{"formula": "BaSrPtGa", "sg": "R3m", "xc": "MACE-MPA-0 (machine-learned potential)", "elastic constant C44 [GPa]": 5.07, "Poisson's ratio ν_H in the Hill approximation": 0.294, "longitudinal acoustic velocity (polycrystalline average) [km/s]": 2.196, "aggregate shear-wave velocity V_S [km/s]": 1.187, "Debye temperature (elastic) [K]": 118.8}